Task: estimate the r2SCAN-L result for a Ga atom occupying a Tl lattice site (Ga_Tl) in Yb-Pd-Tl compound YbPdTl in P31m (1 in every 9 substituted) (remark: doubtful: it includes the strain energy of another functional's geometry).
Answer: substitution energy -0.5 eV

Task: estimate the r²SCAN result for a Sb atom occupying a Te lattice site (Sb_Te) in a sheet of Li₂TeI₆ (1 in every 7 substituted) (remark: doubtful: it includes the strain energy of another functional's geometry).
Answer: substitution energy -0.3 eV

Task: estimate the SevenNet-0 (machine-learned potential) result for an Au atom occupying a Zn lattice site (Au_Zn) (10-fold site) in Zr-Cu-Zn compound ZrCu₂Zn₁₀ in P1̄ (1 in every 20 substituted).
Answer: substitution energy -0.6 eV

Q: What does PET-OMat-S (machine-learned potential) give for a Sn atom occupying a Sb lattice site (Sn_Sb) in K₄Cu₂SbBi in Amm2 (1 in every 4 substituted)?
A: The substitution energy is 1.2 eV.

Q: What does r2SCAN+rVV10 give for a Pd atom occupying a Pt lattice site (Pd_Pt) in Ta-Pt compound TaPt in P4/nmm (1 in every 16 substituted)?
A: The substitution energy is 0.5 eV.

Task: estimate the HSE result for a La atom occupying an Y lattice site (La_Y) in orthorhombic perovskite yttrium scandate (1 in every 8 substituted).
Answer: substitution energy 0.4 eV

Q: What does HSE give for a Sb atom occupying a Pb lattice site (Sb_Pb) (site 1 of 4) in ordered PbS₀.₇₅Te₀.₂₅ in Pm (1 in every 16 substituted) (remark: doubtful: it includes the strain energy of another functional's geometry)?
A: The substitution energy is 1.4 eV.

Task: estimate the GGA-PBEsol result for Bi substituting for Sn (site 1 of 2) in SnSi3C2Ge2 in Pm (1 in 4).
Answer: substitution energy 1.6 eV

Task: estimate the PET-OMat-S+D3(BJ) (machine-learned potential) result for an Ag atom occupying a Cu lattice site (Ag_Cu) in CuC₄NH₃I in P1̄ (1 in every 4 substituted).
Answer: substitution energy 0.1 eV

Task: estimate the MACE-MPA-0 (machine-learned potential) result for a Ga atom occupying a Pt lattice site (Ga_Pt) (site 5 of 7) in Pt-Ag compound Pt₇Ag₅ in Cm (1 in every 21 substituted).
Answer: substitution energy -1.2 eV

Task: estimate the MACE-MPA-0 (machine-learned potential) result for a W atom occupying a Mo lattice site (W_Mo) in molybdenum platinum silicide (MoPt₂Si₃) in Pmc2₁ (1 in every 4 substituted).
Answer: substitution energy 0.6 eV

Task: estimate the HSE result for a W atom occupying a Ti lattice site (W_Ti) (14-fold site) in AlInCu₂Ni₂Ti₂ in P4̄m2 (1 in every 8 substituted).
Answer: substitution energy 2.0 eV

Task: estimate the r²SCAN result for an Au atom occupying a Pt lattice site (Au_Pt) in strontium magnesium platinum silicide (SrMg₂PtSi) in I4mm (1 in every 5 substituted).
Answer: substitution energy 0.5 eV

Q: What does r2SCAN+SOC give for a Pb atom occupying an Au lattice site (Pb_Au) in L12 CuAu₃ (1 in every 24 substituted) (remark: doubtful: it includes the strain energy of another functional's geometry)?
A: The substitution energy is 0.9 eV.

Q: What does r²SCAN give for a Cu atom occupying a Ni lattice site (Cu_Ni) in Nb-Ir-Ni-Zn compound NbIrNiZn in I4̄m2 (1 in every 8 substituted)?
A: The substitution energy is 0.7 eV.

Task: estimate the r2SCAN+rVV10 result for a Hg atom occupying a Zn lattice site (Hg_Zn) (site 3 of 6) in Zn₆SeTe₅ in Cm (1 in every 18 substituted).
Answer: substitution energy 1.0 eV